DFT results

Compound	Case	Method	Remark	Out-of-plane polar cation-anion offset in cation plane 7 [Å]	Out-of-plane polar cation-anion offset in cation plane 8 [Å]
short-circuited TiN(111)/Al₀.₆₇Sc₀.₃₃N(0001)/TiN(111) capacitor with a wurtzite film and Ti-terminated electrodes	8 cation planes thick, ordered alloy with zigzag chains of the rarer cation, rock-salt TiN strained to fit the film, abrupt single-domain model, polarized from bottom to top, with one N vacancy in the layer of cation plane 7 from the bottom, one per 55 Å², neutral cell, planes counted from the interface that the polarization points away from	r²SCAN+rVV10	not checked against measurements; the electrode is strained by up to 5.6%	0.57	0.64